When wet-chemical cleavage of Si(OSiH3)(SiH3)2-H at the Si-H bond by HF2⁻ together with NH4⁺ in aqueous medium, as a model of native oxide on Si (reactants plus 3 explicit H2O, preformed etchant complex conc. 1 M, associative mechanism) is calculated with PBE0-D3(BJ)/SMD//B3LYP-D4 (remark: this method missed its lab check), the Gibbs energy barrier at 25 °C (largest rise from the reactants or any minimum reached first) is 61.9 kJ/mol and the log10 of the Eyring rate per bond in s⁻¹ (25 °C, 1 mol/L of preassociated etchant) is 2.0.
When the aqueous cleavage of the Ge-N bond of GeF3-NH2 (a cluster model of the oxidised surface of a nitride of Ge) by HCl (3 further explicit waters, etchant at 1 mol/L, its parts already together, associative path) is calculated with DLPNO-CCSD(T)/CBS//B3LYP-D4 plus ωB97M-V/SMD solvation (remark: this method missed its lab check), the Gibbs energy barrier at 25 °C (largest rise from the reactants or any minimum reached first) is 86.9 kJ/mol and the log10 of the Eyring rate per bond in s⁻¹ (25 °C, 1 mol/L of preassociated etchant) is -2.4.
We ran DLPNO-CCSD(T)/CBS//B3LYP-D4 plus ωB97M-V/SMD solvation on the aqueous oxidation of the Al-P bond of Al(OH)2(H2O)-PH2 (a cluster model of AlP) by H2O2 (3 further explicit waters, etchant at 1 mol/L, multistep oxidation) (remark: this method missed its lab check; B3LYP-D4 and ωB97M-V disagree, so the saddle may be misplaced; the metal has fewer neighbors than in many solids, so may react far more easily than its film; the metal may hold too few waters; ωB97M-V's barriers on metals are below measured ones) and found that its Gibbs energy barrier at 25 °C (largest rise from the reactants or any minimum reached first) is 60.3 kJ/mol and its log10 of the Eyring rate per bond in s⁻¹ (25 °C, 1 mol/L of etchant) is 2.2.
When the aqueous cleavage of the In-As bond of In(OH)2(H2O)-AsH2 (a cluster model of InAs) by OH⁻ (4 further explicit waters, etchant at 1 mol/L, an alternative to the lowest path found, hydrolysis) is calculated with ωB97M-V/SMD//B3LYP-D4 (remark: this method missed its lab check; the metal has fewer neighbors than in many solids, so may react far more easily than its film; the metal may hold too few waters; ωB97M-V's barriers on metals are below measured ones), the Gibbs energy barrier at 25 °C (largest rise from the reactants or any minimum reached first) is 125.1 kJ/mol.
When the HF-assisted H2O2 oxidation of the Si-Si bond of the Si model cluster SiF3-SiH3 in aqueous solution (microsolvated by 3 additional waters, 1 M etchant with its components preassociated, oxidation via a stepwise route) is calculated with DLPNO-CCSD(T)/CBS//B3LYP-D4 plus ωB97M-V/SMD solvation (remark: this method missed its lab check), the Gibbs energy barrier at 25 °C (largest rise from the reactants or any minimum reached first) is 65.3 kJ/mol and the log10 of the Eyring rate per bond in s⁻¹ (25 °C, 1 mol/L of preassociated etchant) is 1.4.
We ran LC-ωPBE-D3(BJ)/SMD//B3LYP-D4 on the aqueous cleavage of the Si-N bond of Si(NH2)3-NH2 (a cluster model of silicon nitride) by acid hydrolysis with H3O⁺ (4 further explicit waters, etchant at 1 mol/L, an alternative to the lowest path found, associative path) (remark: this method missed its lab check; a structure keeps a stray imaginary mode; ωB97M-V's Si-N barriers are far below those from measured etch rates) and found that its Gibbs energy barrier at 25 °C (largest rise from the reactants or any minimum reached first) is 41.3 kJ/mol.
When the cleavage of the Sn–O bond in the tin-oxo resist model cluster Sn(CH3)(OH)2-OSn(OH)2CH3 by aqueous HF (3 additional explicit water molecules, 1 M etchant, pathway in which the metal first binds the incoming group) is calculated with PBE0-D3(BJ)/SMD//B3LYP-D4 (remark: this method missed its lab check; the metal has fewer neighbors than in many solids, so may react far more easily than its film; the metal may hold too few waters; ωB97M-V's barriers on metals are below measured ones; forms with a further bridge, which can be much lower, were left out), the Gibbs energy barrier at 25 °C (largest rise from the reactants or any minimum reached first) is 22.9 kJ/mol and the log10 of the Eyring rate per bond in s⁻¹ (25 °C, 1 mol/L of etchant) is 8.8.
When HF2⁻ attack on SiH(SiH3)F-H (a cluster representing silicon) with Si–H cleavage in water (microsolvated by 3 extra waters, 1 mol/L etchant, associative route) is calculated with PBE0-D3(BJ)/SMD//B3LYP-D4 (remark: this method missed its lab check), the Gibbs energy barrier at 25 °C (largest rise from the reactants or any minimum reached first) is 51.7 kJ/mol and the log10 of the Eyring rate per bond in s⁻¹ (25 °C, 1 mol/L of etchant) is 3.7.
When the NH3-facilitated splitting of the Si–N linkage of Si(NHSiH3)(OH)2-NHSiH3 (a molecular model of silicon nitride) by water in aqueous media (microsolvated by 3 extra waters, 1 mol/L etchant, associative route) is calculated with ωB97M-V/C-PCM//B3LYP-D4 (remark: this method missed its lab check; ωB97M-V's Si-N barriers are far below those from measured etch rates), the Gibbs energy barrier at 25 °C (largest rise from the reactants or any minimum reached first) is 73.4 kJ/mol and the log10 of the Eyring rate per bond in s⁻¹ (25 °C, 1 mol/L of etchant) is -0.1.
When the aqueous cleavage of the Si-C bond of SiF3-C≡CH (a cluster model of a low-k film, as made or after a plasma) by acid hydrolysis with H3O⁺ (microsolvated by 3 extra waters, 1 mol/L etchant, associative route) is calculated with PBE0-D3(BJ)/SMD//B3LYP-D4 (remark: this method missed its lab check; probably too high, as the hydronium must stay beside the bond), the Gibbs energy barrier at 25 °C (largest rise from the reactants or any minimum reached first) is 117.8 kJ/mol and the log10 of the Eyring rate per bond in s⁻¹ (25 °C, 1 mol/L of etchant) is -7.8.
We ran r2SCAN-D4/SMD//B3LYP-D4 on aqueous-phase rupture of the Hf–O linkage in Hf(OH)3-OHf(OH)3, a cluster mimicking HfO2, by HF2⁻ in the presence of NH4⁺ (3 additional H2O treated explicitly, pre-associated etchant at 1 mol dm⁻³, initial addition of the new group to the metal as an alternative to the lowest route found) (remark: this method missed its lab check; the metal has fewer neighbors than in many solids, so may react far more easily than its film; the metal may hold too few waters; ωB97M-V's barriers on metals are below measured ones; forms with a further bridge, which can be much lower, were left out) and found that its Gibbs energy barrier at 25 °C (largest rise from the reactants or any minimum reached first) is 47.0 kJ/mol.
When the aqueous scission of the germanium–oxygen bond in GeH(SiH3)2-OH (a molecular model for SiGe) by HF in the presence of H3O⁺ (reactants plus 3 explicit H2O, preformed etchant complex conc. 1 M, associative mechanism) is calculated with LC-ωPBE-D3(BJ)/SMD//B3LYP-D4 (remark: this method missed its lab check; rough, as its top isn't a saddle), the Gibbs energy barrier at 25 °C (largest rise from the reactants or any minimum reached first) is 14.7 kJ/mol and the log10 of the Eyring rate per bond in s⁻¹ (25 °C, 1 mol/L of preassociated etchant) is 10.2.
When aqueous hydrolysis of the Si-O bond joining Si(CH2CH2CF3)(CH3)2 and OSiH3 in a silylated-oxide or low-k-film cluster model, with water as the only reagent (in neat water with 3 additional explicit waters, associative route) is calculated with ωB97M-V/C-PCM//B3LYP-D4 (remark: this method missed its lab check), the Gibbs energy barrier at 25 °C (largest rise from the reactants or any minimum reached first) is 149.0 kJ/mol and the log10 of the Eyring rate per bond in s⁻¹ (25 °C, in pure water) is -13.3.
When the HCl-assisted H2O2 oxidation of the Si-Si bond of the Si model cluster SiHF2-SiH3 in aqueous solution (explicit solvation +3 H2O, 1 M etchant, components pre-bound, alternative to the lowest path located, one-step oxidation) is calculated with ωB97M-V/SMD//B3LYP-D4 (remark: this method missed its lab check), the Gibbs energy barrier at 25 °C (largest rise from the reactants or any minimum reached first) is 82.9 kJ/mol.
We ran LC-ωPBE-D3(BJ)/SMD//B3LYP-D4 on the aqueous cleavage of the Sn-O bond of Sn(OH)3-OIn(OH)2(H2O) (a cluster model of an oxide of In, Ga, Zn or Sn, such as IGZO or ITO) by acid hydrolysis with H3O⁺ (1 M etchant, +3 explicit H2O, hydrolytic cleavage) (remark: this method missed its lab check; the metal has fewer neighbors than in many solids, so may react far more easily than its film; the metal may hold too few waters; ωB97M-V's barriers on metals are below measured ones; forms with a further bridge, which can be much lower, were left out) and found that its Gibbs energy barrier at 25 °C (largest rise from the reactants or any minimum reached first) is 54.6 kJ/mol and its log10 of the Eyring rate per bond in s⁻¹ (25 °C, 1 mol/L of etchant) is 3.2.
When the SiF3-NHSiH3 + HF reaction in water (Si–N bond breaking, silicon nitride cluster model) (microsolvated by 4 extra waters, 1 mol/L etchant, associative route) is calculated with r2SCAN-D4/SMD//B3LYP-D4 (remark: this method missed its lab check; ωB97M-V's Si-N barriers are far below those from measured etch rates), the Gibbs energy barrier at 25 °C (largest rise from the reactants or any minimum reached first) is 41.3 kJ/mol and the log10 of the Eyring rate per bond in s⁻¹ (25 °C, 1 mol/L of etchant) is 5.6.
When the aqueous-phase oxidation of SiH2(OH)-GeH3 at its Si-Ge bond by a peracetic acid/HF mixture (SiGe cluster model) (microsolvated by 3 additional waters, 1 M etchant with its components preassociated, oxidation via a stepwise route) is calculated with LC-ωPBE-D3(BJ)/SMD//B3LYP-D4 (remark: this method missed its lab check; ωB97M-V's barriers for Ge and SiGe are far above those from measured etch rates), the Gibbs energy barrier at 25 °C (largest rise from the reactants or any minimum reached first) is 97.5 kJ/mol and the log10 of the Eyring rate per bond in s⁻¹ (25 °C, 1 mol/L of preassociated etchant) is -4.3.
We ran LC-ωPBE-D3(BJ)/SMD//B3LYP-D4 on Al–Sb bond cleavage in Al(OH)2(H2O)-SbH2 (a cluster model of AlSb) by H3PO4 in aqueous solution (microsolvated by 3 additional H2O, etchant at 1 M, associative route (new group binds the metal first), not the lowest identified) (remark: this method missed its lab check; the metal has fewer neighbors than in many solids, so may react far more easily than its film; the metal may hold too few waters; ωB97M-V's barriers on metals are below measured ones) and found that its Gibbs energy barrier at 25 °C (largest rise from the reactants or any minimum reached first) is 40.0 kJ/mol.
When the aqueous cleavage of the Si-N bond of Si(NHSiH3)(NH2)2-NH2 (a cluster model of silicon nitride) by OH⁻ with N(CH3)4⁺ (3 further explicit waters, etchant at 1 mol/L, its parts already together, associative path) is calculated with r2SCAN-D4/SMD//B3LYP-D4 (remark: this method missed its lab check; ωB97M-V's Si-N barriers are far below those from measured etch rates), the Gibbs energy barrier at 25 °C (largest rise from the reactants or any minimum reached first) is 66.9 kJ/mol and the log10 of the Eyring rate per bond in s⁻¹ (25 °C, 1 mol/L of preassociated etchant) is 1.1.
When aqueous-phase Si–C scission by HF in the Si(OH)3-CH2SiH3 cluster model of SiC or SiCO (1 M etchant, 6 more waters treated explicitly, associative channel, distinct from the lowest-lying path found) is calculated with PBE0-D3(BJ)/SMD//B3LYP-D4 (remark: this method missed its lab check), the Gibbs energy barrier at 25 °C (largest rise from the reactants or any minimum reached first) is 169.6 kJ/mol.
We ran LC-ωPBE-D3(BJ)/SMD//B3LYP-D4 on water-induced Ga–N bond scission in aqueous GaF2(H2O)-NHGa(OH)2(H2O) (a molecular model of GaN) (3 extra explicit H2O, pure water, hydrolysis reaction) (remark: this method missed its lab check; the metal has fewer neighbors than in many solids, so may react far more easily than its film; the metal may hold too few waters; ωB97M-V's barriers on metals are below measured ones; forms with a further bridge, which can be much lower, were left out) and found that its Gibbs energy barrier at 25 °C (largest rise from the reactants or any minimum reached first) is 57.2 kJ/mol and its log10 of the Eyring rate per bond in s⁻¹ (25 °C, in pure water) is 2.8.
When HF-induced Si–Si bond breaking in the water-solvated silicon model cluster SiF3-SiF3 (microsolvated by 3 extra waters, 1 mol/L etchant, associative route) is calculated with r2SCAN-D4/SMD//B3LYP-D4 (remark: this method missed its lab check; rough, as its top isn't a saddle), the Gibbs energy barrier at 25 °C (largest rise from the reactants or any minimum reached first) is 78.8 kJ/mol and the log10 of the Eyring rate per bond in s⁻¹ (25 °C, 1 mol/L of etchant) is -1.0.
We ran r2SCAN-D4/SMD//B3LYP-D4 on Al–O bond cleavage in AlCl2(H2O)-OAl(OH)2(H2O) (a cluster model of Al2O3) by HF in aqueous solution (3 additional explicit water molecules, 1 M etchant, pathway in which the metal first binds the incoming group) (remark: this method missed its lab check; the metal has fewer neighbors than in many solids, so may react far more easily than its film; the metal may hold too few waters; ωB97M-V's barriers on metals are below measured ones; forms with a further bridge, which can be much lower, were left out) and found that its Gibbs energy barrier at 25 °C (largest rise from the reactants or any minimum reached first) is 38.9 kJ/mol and its log10 of the Eyring rate per bond in s⁻¹ (25 °C, 1 mol/L of etchant) is 6.0.
When HF-induced Si–Si bond breaking in the water-solvated silicon model cluster SiH3-SiH3 (no extra explicit H2O, [etchant] = 1 M, direct route, no adduct) is calculated with ωB97M-V/SMD//B3LYP-D4 (remark: this method missed its lab check), the Gibbs energy barrier at 25 °C (largest rise from the reactants or any minimum reached first) is 186.9 kJ/mol, the log10 of the Eyring rate per bond in s⁻¹ (25 °C, 1 mol/L of etchant) is -19.9 and the log10 of the second-order Eyring rate constant per bond in L mol⁻¹ s⁻¹ (25 °C, dilute limit) is -19.9.
We ran r2SCAN-D4/SMD//B3LYP-D4 on the scission of the Si-N bond of Si(NH2)F2-NHSiH3 (a Si3N4 model cluster) by H2F3⁻ in aqueous solution (microsolvated by 3 extra waters, 1 mol/L etchant, associative route) (remark: this method missed its lab check; another path, with a much lower barrier, may be taken instead; ωB97M-V's Si-N barriers are far below those from measured etch rates) and found that its Gibbs energy barrier at 25 °C (largest rise from the reactants or any minimum reached first) is 27.4 kJ/mol and its log10 of the Eyring rate per bond in s⁻¹ (25 °C, 1 mol/L of etchant) is 8.0.
When the aqueous cleavage of the Si-C bond of Si(OH)2-CH2 in the ring Si(OH)2CH2(SiH2CH2) (a cluster model of SiC or SiCO) by OH⁻ (microsolvated by 3 extra waters, 1 mol/L etchant, associative route) is calculated with r2SCAN-D4/SMD//B3LYP-D4 (remark: this method missed its lab check), the Gibbs energy barrier at 25 °C (largest rise from the reactants or any minimum reached first) is 50.7 kJ/mol and the log10 of the Eyring rate per bond in s⁻¹ (25 °C, 1 mol/L of etchant) is 3.9.
When the silicon nitride wet-etch step in which two HF molecules cleave the Si-N bond of the model cluster Si(NHSiH3)(NH2)2-NH2 in water (reactants plus 3 explicit H2O, preformed etchant complex conc. 1 M, associative mechanism) is calculated with ωB97M-V/SMD//B3LYP-D4 (remark: this method missed its lab check; ωB97M-V's Si-N barriers are far below those from measured etch rates), the Gibbs energy barrier at 25 °C (largest rise from the reactants or any minimum reached first, even off the path) is 42.6 kJ/mol and the log10 of the Eyring rate per bond in s⁻¹ (25 °C, 1 mol/L of preassociated etchant) is 5.3.
When the aqueous cleavage of the Si-N bond of SiF3-N(CH3)SiH3 (a cluster model of SiCN) by water (3 further explicit waters, in pure water, an alternative to the lowest path found, associative path) is calculated with DLPNO-CCSD(T)/CBS//B3LYP-D4 plus ωB97M-V/SMD solvation (remark: this method missed its lab check; rough, as a constrained structure stands in for a saddle; the vibrations don't confirm a saddle; a structure keeps a stray imaginary mode; ωB97M-V's Si-N barriers are far below those from measured etch rates), the Gibbs energy barrier at 25 °C (largest rise from the reactants or any minimum reached first) is 53.6 kJ/mol.
We ran ωB97M-V/SMD//B3LYP-D4 on aqueous-phase scission of the zirconium–oxygen bond in Zr(OH)3-OZr(OH)3 (a molecular model for ZrO2) by the HF2⁻ ion (microsolvated by 6 additional H2O, etchant at 1 M, associative route (new group binds the metal first), not the lowest identified) (remark: this method missed its lab check; the metal has fewer neighbors than in many solids, so may react far more easily than its film; the metal may hold too few waters; ωB97M-V's barriers on metals are below measured ones; forms with a further bridge, which can be much lower, were left out) and found that its Gibbs energy barrier at 25 °C (largest rise from the reactants or any minimum reached first) is 60.3 kJ/mol.
We ran LC-ωPBE-D3(BJ)/SMD//B3LYP-D4 on the aqueous cleavage of the Si-Cl bond of Si(SiH3)3-Cl (a cluster model of silicon after a halogen's etch) by water (6 further explicit waters, in pure water, direct path with no adduct) (remark: this method missed its lab check) and found that its Gibbs energy barrier at 25 °C (largest rise from the reactants or any minimum reached first) is 31.1 kJ/mol and its log10 of the Eyring rate per bond in s⁻¹ (25 °C, in pure water) is 7.4.
When Si-H bond oxidation by H2O2 together with F⁻ in water, with the Si(SiH3)(OH)2-H cluster representing silicon (microsolvated with 3 more H2O, 1 mol/L etchant, pre-formed etchant complex, alternative route, oxidation in several steps) is calculated with PBE0-D3(BJ)/SMD//B3LYP-D4 (remark: this method missed its lab check), the Gibbs energy barrier at 25 °C (largest rise from the reactants or any minimum reached first) is 89.9 kJ/mol.
We ran PBE0-D3(BJ)/SMD//B3LYP-D4 on Ga–Sb bond cleavage in GaCl2(H2O)-SbH2 (a cluster model of GaSb) by HCl in aqueous solution (3 further explicit waters, etchant at 1 mol/L, its parts already together, a second alternative to the lowest path found, a path on which the metal first binds the new group) (remark: this method missed its lab check; the vibrations don't confirm a saddle; the metal has fewer neighbors than in many solids, so may react far more easily than its film; the metal may hold too few waters; ωB97M-V's barriers on metals are below measured ones) and found that its Gibbs energy barrier at 25 °C (largest rise from the reactants or any minimum reached first) is 73.2 kJ/mol.